DFT results

1. near-interfacial V_O defect (neighbor substitution: 2 Hf → 2 La) in the all-amorphous HfO2/SiO2 heterostructure, 2.7 Å into the a-HfO2 from interface 1: HSE06 (remark: one site in one model; a metastable level; the glass itself may hold the carrier; includes a wider rearrangement of the stack; this method missed its lab check) ε(+1/0) − E_VBM, a-HfO2 0.90 eV
2. O interstitial near the amorphous HfO2/amorphous Al2O3 interface, d = 4.4 Å from interface 2 into a-HfO2, first shell: 1 Hf / 2 O (charge +2), 3 Hf (charge -2): r2SCAN (remark: one site in one model; one charge is only metastable; the glass itself may hold the carrier; the same calculation in HSE06 missed its lab check) ε(+1/0) − E_VBM, a-HfO2 -0.06 eV